With DFT-PBEsol, we obtain for Ag2CdGeSSe3 in #38 a formation energy from the elements of -0.3 eV atom⁻¹.
With RPA@PBEsol, we obtain for CoPt5 in #123 (remark: doubtful: it includes the strain energy of another functional's geometry) a formation energy from the elements of -0.1 eV atom⁻¹.